We ran MS-B86bl on Ca2GaSi (110) (space group Amm2, no. 38) (film 8.9 angstroms in thickness) and found that its density of states within about 0.2 eV of the Fermi level is 0.503 states/eV per atom.
When KRh2P2 (101) (space group I4/mmm, no. 139) (film 11.1 angstroms in thickness) is calculated with vdW-DF-cx, the density of states within about 0.2 eV of the Fermi level is 0.493 states/eV per atom.
We ran HISS on the (10-10) surface of LaAgAl4Ge2 (space group R-3m) (4.9 Å film) and found that its density of states within about 0.2 eV of the Fermi level is 0.477 states/eV per atom.
We ran BEEF-vdW on Pd5Sn (110) (space group Cmme, no. 67) (film 6.8 angstroms in thickness) and found that its density of states within about 0.2 eV of the Fermi level is 0.925 states/eV per atom.
When Ta2Pt (001) (space group I4/mmm, no. 139) (film 12.7 angstroms in thickness) is calculated with vdW-DF-C09, the density of states within about 0.2 eV of the Fermi level is 1.091 states/eV per atom.
We ran LDA on Zr2Ti2BiSb (100) (space group I4mm, no. 107) (film 6.0 angstroms in thickness) and found that its density of states within about 0.2 eV of the Fermi level is 1.533 states/eV per atom.
We ran HSE06 on the (10-10) surface of Y4Ag2ZnAl (space group R-3m) (7.3 Å film) and found that its density of states within about 0.2 eV of the Fermi level is 0.714 states/eV per atom.
When Sc3Mo4 (space group I4/mmm, no. 139) is calculated with HSE06, the density of states within about 0.2 eV of the Fermi level is 0.611 states/eV per atom.
We ran HSE06 on the (100) surface of Au3Ag4In2 (space group C2/m) (8.8 Å film) (remark: doubtful) and found that its density of states within about 0.2 eV of the Fermi level is 0.311 states/eV per atom.
We ran LDA on YbRu2Si2 (space group I4/mmm, no. 139) and found that its density of states within about 0.2 eV of the Fermi level is 0.370 states/eV per atom.
We ran r²SCAN on ScHfAg (100) (space group Pnma, no. 62) (film 9.5 angstroms in thickness) and found that its density of states within about 0.2 eV of the Fermi level is 1.075 states/eV per atom.
When ZrIrGa2 (010) (space group Cmcm, no. 63) (film 9.7 angstroms in thickness) is calculated with HSE12s, the density of states within about 0.2 eV of the Fermi level is 0.556 states/eV per atom.